{"formula": "MgHg3S3Se", "sg": "R3m", "case": "neutral Mg vacancy, 32-atom cell", "xc": "DFT (r2SCAN)", "mean outward shift of the defect site's first shell of neighbours [Å]": -0.019, "largest shift of a host atom [Å]": 0.199}
{"formula": "Ga2In4AsSb5", "sg": "P3m1", "case": "Sn-for-In substitution (SnIn) (site 2 of 4), substitution level 1/12", "xc": "DFT (r2SCAN)", "lattice constant a [Å]": 4.489, "lattice constant c [Å]": 22.12, "mean distance from the doped site to its 4 nearest neighbours [Å]": 2.839, "change in volume per atom [%]": 0.506}